DFT results

* Si-N bond breaking in silicon nitride (modeled by the cluster Si(NH2)3-NH2) by an aqueous etchant of HF plus HCl, 3 additional explicit water molecules, 1 M preassociated etchant, associative pathway: LC-ωPBE-D3(BJ)/SMD//B3LYP-D4 (remark: this method missed its lab check) Gibbs energy of the reactant complex relative to the separated reactants (25 °C) -49.1 kJ/mol, Gibbs energy of the first transition state relative to the separated reactants (Si-F forms, 25 °C) -27.6 kJ/mol, Gibbs energy of the first intermediate relative to the separated reactants (adduct, 25 °C) -126.4 kJ/mol, Gibbs energy of the second intermediate relative to the separated reactants (adduct, 25 °C) -125.8 kJ/mol, Gibbs energy of the second transition state relative to the separated reactants (Si-N breaks, 25 °C) -81.6 kJ/mol, Gibbs energy of the product complex relative to the separated reactants (25 °C) -158.8 kJ/mol
* the aqueous cleavage of the Si-N bond of Si(OH)2-NH in the ring Si(OH)2NH(SiH2NH) (a cluster model of silicon nitride) by water, 3 further explicit waters, in pure water, associative path: r2SCAN-D4/SMD//B3LYP-D4 (remark: this method missed its lab check) Gibbs energy of the reactant complex relative to the separated reactants (25 °C) 6.8 kJ/mol, Gibbs energy of the first transition state relative to the separated reactants (Si-O forms, 25 °C) 34.0 kJ/mol, Gibbs energy of the intermediate relative to the separated reactants (adduct, 25 °C) 22.0 kJ/mol, Gibbs energy of the product complex relative to the separated reactants (25 °C) -102.3 kJ/mol